SrAl₂Sb₂O₇ (0001) surface (No. 155) by band alignment in G0W0 (on r2SCAN's bands) (remark: about 0.9 eV more on a face of like energy) -> ionisation energy of the most stable surface (G₀W₀) 6.52 eV, G0W0 electron affinity of the most stable surface 0.96 eV
Ba₅Nb₄O₁₅ (0001) surface (No. 164) by band alignment in G0W0 (on r2SCAN's bands) -> ionisation energy of the most stable surface (G₀W₀) 6.20 eV, G0W0 electron affinity 1.69 eV
CaInBr₃ (010) surface (No. 63) by band alignment in G0W0 (on r2SCAN's bands) -> ionisation energy of the most stable surface (G₀W₀) 7.20 eV, G0W0 electron affinity 2.26 eV
RbTbSe₂ (101̄4) surface (No. 166) by band alignment in G0W0 (on r2SCAN's bands) (remark: 4f levels left out) -> ionisation energy of the most stable surface (G₀W₀) 5.83 eV, G0W0 electron affinity 2.32 eV
Sr₃TiO₅ (101) surface (No. 140) by band alignment in G0W0 (on r2SCAN's bands) (remark: about 2.7 eV less on a face of like energy; the crystal distorts in a learned potential) -> ionisation energy of the most stable surface (G₀W₀) 6.03 eV, G0W0 electron affinity of the most stable surface 0.58 eV
Y3AlS6 (Cmc21), (110) surface by band alignment in G0W0 (on r2SCAN's bands) -> ionisation energy of the most stable surface (G₀W₀) 6.96 eV, G0W0 electron affinity 3.25 eV
cubic spinel cadmium indate (100) surface by band alignment in G0W0 (on r2SCAN's bands) -> ionisation energy of the most stable surface (G₀W₀) 7.40 eV, G0W0 electron affinity 4.57 eV
PrGaO3 (Pnma), (100) surface by band alignment in G0W0 (on r2SCAN's bands) (remark: about 0.7 eV less on a face of like energy; 4f levels left out) -> ionisation energy of the most stable surface (G₀W₀) 8.15 eV, G0W0 electron affinity of the most stable surface 2.02 eV
Sr₃Ge₂B₆O₁₆ (011) surface (No. 2) by band alignment in G0W0 (on r2SCAN's bands) -> ionisation energy of the most stable surface (G₀W₀) 9.02 eV, G0W0 electron affinity 0.94 eV
calcium selenite (100) surface (No. 14) by band alignment in G0W0 (on r2SCAN's bands) -> ionisation energy of the most stable surface (G₀W₀) 7.75 eV, G0W0 electron affinity of the most stable surface 0.72 eV
CaNbO4 (P-1), (110) surface by band alignment in G0W0 (on r2SCAN's bands) -> ionisation energy of the most stable surface (G₀W₀) 7.68 eV, G0W0 electron affinity of the most stable surface 2.36 eV
La2MoO6 (I-42m), (101) surface by band alignment in G0W0 (on r2SCAN's bands) (remark: about 0.5 eV more on a face of like energy) -> ionisation energy of the most stable surface (G₀W₀) 7.05 eV, G0W0 electron affinity 1.26 eV